Ag₂HgSiS₄ in I-42m, No. 121, antimony-on-mercury substitution (Sb_Hg), 1/4 substitution by r²SCAN (remark: doubtful: the moment doesn't fit the electron count, so bands are partly filled on this k-mesh) → cell spin magnetic moment 0.521 Bohr magnetons, maximum spin magnetic moment on a single atom 0.192 Bohr magnetons
β-PbO2 in P42/mnm, Fe substituting for Pb, 1 in 8 by LDA+U → cell spin magnetic moment 3.926 Bohr magnetons, maximum spin magnetic moment on a single atom 3.446 Bohr magnetons
Mg3S2Se in Cc, neutral Mg vacancy (site 2 of 3), 72-atom cell by r²SCAN → cell spin magnetic moment 2 Bohr magnetons, maximum spin magnetic moment on a single atom 0.508 Bohr magnetons
MgPdCuO₄ in Imma, No. 74, neutral magnesium on the palladium site (Mg_Pd), supercell size: 28 atoms by r²SCAN → cell spin magnetic moment 6 Bohr magnetons, maximum spin magnetic moment on a single atom 0.860 Bohr magnetons
Ba₂InGaO₅ in Ima2, No. 46, mercury-on-gallium substitution (Hg_Ga), 1/4 substitution by rMS-RPBEl (remark: doubtful: the moment doesn't fit the electron count, so bands are partly filled on this k-mesh) → cell spin magnetic moment 0.778 Bohr magnetons, maximum spin magnetic moment on a single atom 0.099 Bohr magnetons
MnAgIn₂Se₄ in I-42m, No. 121, phosphorus-on-selenium substitution (P_Se), 1/16 substitution by HSE12s → cell spin magnetic moment 19.2 Bohr magnetons, maximum spin magnetic moment on a single atom 4.588 Bohr magnetons
KAuH3 in I4/mmm, Zn substituting for Au (4-fold site), 1 in 8 by GGA-PBEsol (remark: doubtful) → cell spin magnetic moment 0.104 Bohr magnetons, maximum spin magnetic moment on a single atom 0.015 Bohr magnetons
PbSe₂ in I4/mcm, No. 140, manganese-on-lead substitution (Mn_Pb), 1/8 substitution by GGA-PBEsol → cell spin magnetic moment 5.002 Bohr magnetons, maximum spin magnetic moment on a single atom 4.160 Bohr magnetons
hexagonal LiO, tungsten-on-lithium substitution (W_Li) (site 2 of 2), 1/16 substitution by TASK (remark: doubtful) → cell spin magnetic moment 0.480 Bohr magnetons, maximum spin magnetic moment on a single atom 0.233 Bohr magnetons
Hf₂ZrTiS₈ in P3m1, No. 156, neutral missing sulfur atom (v_S) (site 6 of 8), supercell size: 36 atoms by rVV10 → cell spin magnetic moment 1.93 Bohr magnetons, maximum spin magnetic moment on a single atom 0.489 Bohr magnetons
CaSiO₃-walstromite, silver-on-calcium substitution (Ag_Ca) (site 1 of 3), 1/6 substitution by AM05 → cell spin magnetic moment 0.999 Bohr magnetons, maximum spin magnetic moment on a single atom 0.467 Bohr magnetons
La2SiO5 in P21/c, Bi substituting for Si, 1 in 4 by GGA-PBEsol → cell spin magnetic moment 1 Bohr magnetons, maximum spin magnetic moment on a single atom 0.361 Bohr magnetons
MnZnF₄ in Pnc2, No. 30, neutral zinc on the manganese site (Zn_Mn), supercell size: 24 atoms by LDA (remark: not the ground state) → cell spin magnetic moment 15 Bohr magnetons, maximum spin magnetic moment on a single atom 4.865 Bohr magnetons
ScGa₂AlN₄ in Pm, No. 6, lead-on-scandium substitution (Pb_Sc), 1/4 substitution by GGA-PBEsol → cell spin magnetic moment 0.925 Bohr magnetons, maximum spin magnetic moment on a single atom 0.172 Bohr magnetons
Lu2MnSe4 in Fd-3m, S substituting for Se, 12.5% S by r²SCAN → cell spin magnetic moment 10 Bohr magnetons, maximum spin magnetic moment on a single atom 4.464 Bohr magnetons
TiMoSTe₃ in P3m1, No. 156, neutral sulfur on the molybdenum site (S_Mo), supercell size: 54 atoms by r2SCAN+rVV10 (remark: doubtful) → cell spin magnetic moment 0.258 Bohr magnetons, maximum spin magnetic moment on a single atom 0.334 Bohr magnetons